DFT results

harmonic transition-state theory on r2SCAN+rVV10//rev-vdW-DF2 run on the reaction MoF6* + Si* → MoF5* + SiF* on Mo(110) (remark: the same calculation in rev-vdW-DF2 missed its lab check on barriers; an adsorbed state has a lower form, perhaps behind a barrier; only an estimate, as no saddle converged; further bonds break past the saddle) finished: log10 of the forward rate constant in site⁻¹ s⁻¹ at 200 °C and unit coverages = 6.6, log10 of the forward rate constant in site⁻¹ s⁻¹ at 300 °C and unit coverages = 7.8, log10 of the forward rate constant in site⁻¹ s⁻¹ at 400 °C and unit coverages = 8.6
harmonic transition-state theory on r2SCAN+rVV10//rev-vdW-DF2 run on BH3* dissociation to BH2* + H* at the (10-15) surface of ruthenium (remark: the same calculation in rev-vdW-DF2 missed its lab check on barriers) finished: log10 kf(200 °C) in s⁻¹ = 13.0, log10 kf(300 °C) in s⁻¹ = 13.1, log10 kf(400 °C) in s⁻¹ = 13.1, log10 of the reverse rate constant in s⁻¹ at 300 °C, per site at unit coverages = 8.2, log10 of the fraction of gas-phase collisions with the surface that lead to reaction at 300 °C = 0.0